Calculated properties

Compound, System, Theory, Remark, "Defect-induced O 1s BE shift in the initial-state approximation (one atom, 3.2 Å from the defect center) [eV]", "Defect-induced O 1s BE shift in the initial-state approximation (one atom, 3.3 Å from the defect center) [eV]", "Defect-induced O 1s BE shift in the initial-state approximation (one atom, 3.4 Å from the defect center) [eV]", "Defect-induced O 1s BE shift in the initial-state approximation (one atom, 3.5 Å from the defect center) [eV]", "Defect-induced O 1s BE shift in the initial-state approximation (one atom, 3.6 Å from the defect center) [eV]", Defect-induced initial-state O 1s binding-energy shift for one atom 3.7 Å from the defect center (3rd highest value among 3 site types at that distance) [eV]
GeO2/Ge(001) interface, "O vacancy (charge 0; 4.9 Å into the amorphous GeO2 from the interface; nearest its centre are Ge at 1.6 Å, O at 2.6 Å and O at 2.9 Å) in a stack", PBEsol on HSE06 geometries, atoms' shifts narrowly missed their lab check; one small model of the interface; atoms move off their sites, -1.44, 0.06, 0.21, -0.16, -0.23, -0.32